Computed values

When a sheet of VTaAs2Br2 (-0.5% biaxial strain in its plane) is calculated with PET-OMat-S (machine-learned potential), the E(ε) − E(0) is 0.373 meV atom⁻¹ and the mean in-plane stress (σxx + σyy)/2 (negative in compression) is -0.342 N/m.
When α-Ti3AlC2 (uniaxially strained by -1.5% along [0001]) is calculated with PET-MAD-S 1.6 (machine-learned potential), the E(ε) − E(0) is 2.559 meV atom⁻¹ and the uniaxial tensile stress (negative in compression) is -4.271 GPa.
When monoclinic Cd3Zn3STe5 (Cm, no. 8) (-1.5% biaxial (001) strain at constant perpendicular cell length) is calculated with DFT-PBEsol (remark: doubtful), the E(ε) − E(0) is 5.183 meV atom⁻¹.
We ran CHGNet 0.3.0 (machine-learned potential) on cubic LiZnN (F-43m, no. 216) (+1.6% biaxial (110) strain at constant perpendicular cell length) and found that its E(ε) − E(0) is 3.908 meV atom⁻¹ and its average in-plane stress (tensile positive) is 3.546 GPa.
We ran PET-OMat-S (machine-learned potential) on rhombohedral GeSb2Se2Te2 (R-3m, no. 166) (+3% biaxial (0001) strain at constant perpendicular cell length) and found that its E(ε) − E(0) is 16.59 meV atom⁻¹ and its average in-plane stress (tensile positive) is 2.808 GPa.
We ran PBE+D3(BJ) on antiperovskite Sr3SnO (uniaxially strained by -1% along [110]) and found that its E(ε) − E(0) is 0.784 meV atom⁻¹ and its uniaxial tensile stress (negative in compression) is -0.950 GPa.
We ran DFT-PBE on monoclinic NiAuIn2 (P2/m, no. 10) ((100) in-plane biaxial strain of +0.75%) (remark: doubtful) and found that its E(ε) − E(0) is 0.773 meV atom⁻¹.
When monoclinic Ti6CN5 (C2/m, no. 12) ((100) in-plane biaxial strain of +2%) is calculated with MACE-MPA-0 (machine-learned potential), the E(ε) − E(0) is 12.77 meV atom⁻¹ and the average in-plane stress (tensile positive) is 10.41 GPa.
We ran DFT-PBE on PbSrHf2O6 (Pmm2) (+2.25% shear strain between [010] and [100]) and found that its E(ε) − E(0) is 1.787 meV atom⁻¹ and its shear stress τ is 1.744 GPa.
We ran PET-OMat-S (machine-learned potential) on orthorhombic ordered PbGe0.5Si2.5 (Cmm2, no. 35) (+1.6% [001] uniaxial strain, lateral dimensions fixed) and found that its E(ε) − E(0) is 1.486 meV atom⁻¹ and its uniaxial tensile stress (negative in compression) is 1.215 GPa.
We ran PET-OMAD-S (machine-learned potential) on beta-Sn (uniaxially strained by -1.6% along [110]) and found that its E(ε) − E(0) is 1.210 meV atom⁻¹ and its uniaxial tensile stress (negative in compression) is -0.925 GPa.
We ran PET-OMat-S (machine-learned potential) on SnSi3Ge4 (Pmm2) (-3% biaxial strain in the (001) plane) and found that its E(ε) − E(0) is 15.95 meV atom⁻¹ and its average in-plane stress (tensile positive) is -3.745 GPa.
When monoclinic Bi2Sb2Se3Te3 (Pm, no. 6) (+1.5% shear, axes [100] and [010]) is calculated with PET-OMAD-S+D3(BJ) (machine-learned potential), the E(ε) − E(0) is 0.557 meV atom⁻¹ and the shear stress τ is 0.397 GPa.
When GeSi14C (P3m1) (+0.8% uniaxial strain along [11-20]) is calculated with PET-OMat-S (machine-learned potential), the E(ε) − E(0) is 0.473 meV atom⁻¹ and the uniaxial tensile stress (negative in compression) is 1.049 GPa.
When a sheet of BiSbGa2Te6 (+1.5% biaxial strain in its plane) is calculated with MACE-MPA-0 (machine-learned potential), the E(ε) − E(0) is 2.565 meV atom⁻¹ and the mean in-plane stress (σxx + σyy)/2 (negative in compression) is 0.864 N/m.
When Sn4Ge9Si3 (Cm) (-3% biaxial strain in the (100) plane, other dimensions held) is calculated with GFN1-xTB (tight binding), the E(ε) − E(0) is 23.76 meV atom⁻¹ and the average in-plane stress (tensile positive) is -5.248 GPa.